## CH2CCH adsorbed on W(110)
rev-vdW-DF2 results
nearest-neighbour C_ads–W_surf distance: 2.13 Å
longest C-H bond length in the adsorbate: 1.10 Å
maximum C-C bond length within the adsorbate: 1.45 Å